Computed values

PBEsol gives the band of the bend of OH bonded to Si (mixed with the Si-O stretch of OH bonded to Si; motion of the slab's own bonds; the 2nd highest in wavenumber of 3 such; one mode per cell) at the reacting site before the step O-H* + (O)2Hf(C5H5)(NMe2)* → (O)3Hf(C5H5)* + HNMe2 (earlier: HfCp(NMe2)3 binds at O-H and loses NMe2 as HNMe2, then the grafted group loses NMe2 as HNMe2 to another O-H) on OH-terminated amorphous SiO₂ (4.1 OH nm⁻²) (A_cell = 1.5 nm²) (remark: not checked against measurements; one small patch, and a learned potential made the glass; rough, from few k-points) a sum of the two in-plane components of the infrared intensity per cell of 17 km/mol.

r²SCAN+rVV10 predicts that SiH(NMe2)3 adsorbed on bare monoclinic HfO2(001) (coverage 0.95 per nm², reacted: split into SiC4H13N2 (on Hf and O) and C2H6N (on Hf), 1 Si-N bond opened) (remark: not checked against measurements; the surface is metastable, as it has a lower form; other products may be lower) has a reactive adsorption energy relative to the gas-phase molecule (negative = exothermic) of -3.47 eV.